LuGaO3 [P63cm] by DFT (r2SCAN) → ε∞ 3.96
FeV2O6 [C2/m] by HSE06, on the structure from r2SCAN+U → ε∞ 5.08
CuZnW2O8 [P-1] by HSE06, on the structure from r2SCAN → ε∞ 4.73
Ag2CuTaTe4 [P-42m] by HSEsol → ε∞ 6.69, minimum optical phonon frequency at q = 0 41 cm⁻¹, ω_max(Γ) with LO–TO splitting 221 cm⁻¹